According to DFT (r2SCAN), ZrSeS(101̄6) surface in P3̄m1 has an E_surf of 0.33 J/m2.
At the DFT (r2SCAN) level, Sc₃WRe₅(101̄0) surface in P6₃/mcm shows an E_surf of 2.89 J/m2.
According to DFT (r2SCAN), Ta₂GeC(202̄1) surface in P6₃/mmc has an E_surf of 2.15 J/m2.
According to DFT (r2SCAN), HfNi₃(116) surface in I4/mmm (no spin) has an E_surf of 2.43 J/m2.
According to DFT (r2SCAN), the (001) surface of La2BC in P21/m has an E_surf of 0.46 J/m2.
At the DFT (r2SCAN) level, CuHg₂GaS₄(110) surface in I4̄2m shows an E_surf of 0.37 J/m2.
At the DFT (r2SCAN) level, MnRhPdIn(001) surface in P2₁/m shows an E_surf of 1.27 J/m2.
At the DFT (r2SCAN) level, Hf₁₃C₈P₃S₃(0001) surface in P3m1 shows an E_surf of 0.04 J/m2.
According to DFT (r2SCAN), Hf₂N₂Te(0001) surface in P6₃/mmc has an E_surf of 0.65 J/m2.
At the r2SCAN+rVV10 level, a (112̄0) slab of K₃H(CO₃) in R3̄c shows an E_surf of 0.34 J/m2.
According to DFT (r2SCAN), Zr₄SiC₃(202̄3) surface in P6₃/mmc has an E_surf of 2.30 J/m2.
According to r2SCAN+rVV10, the (10-10) surface of Al3IrTe6 in P-31c has an E_surf of 0.37 J/m2.
At the DFT (r2SCAN) level, Ti₃Mo₂Tc₂(071) surface in Cmcm shows an E_surf of 2.80 J/m2.
According to r2SCAN+D4, Y₂Cu₂O₂(OH)SeS(0001) surface in P3̄m1 has an E_surf of 0.11 J/m2.
According to DFT (r2SCAN), La₂Sn₂O₇ pyrochlore(111) surface (remark: may be polar) has an E_surf of 1.50 J/m2.
According to r2SCAN+U+rVV10, the (111) surface of TiV2O7 in C2/c has an E_surf of 0.91 J/m2.
At the DFT (r2SCAN) level, YAuGe(101̄2) surface in P6₃mc shows an E_surf of 1.14 J/m2.
According to DFT (r2SCAN), Co₃AlSi₅(100) surface in C2/c (no spin) has an E_surf of 1.86 J/m2.
According to r2SCAN+rVV10, Nb₂O₅(100) surface in C2/m has an E_surf of 0.58 J/m2.
According to DFT (r2SCAN), Os₂ZrSi(221) surface in Fm3̄m has an E_surf of 2.40 J/m2.
According to DFT (r2SCAN), Ni₅Cu₂Zn₆(310) surface in I4̄3m (no spin) has an E_surf of 1.68 J/m2.
At the DFT (r2SCAN) level, the (001) surface of HfGeAs in P4/nmm shows an E_surf of 0.85 J/m2.
At the DFT (r2SCAN) level, the (0001) surface of Fe2Co in P-3m1 shows an E_surf of 2.91 J/m2.
According to DFT (r2SCAN), Th₂FeIr₅B₂(201) surface in P4/mbm has an E_surf of 1.27 J/m2.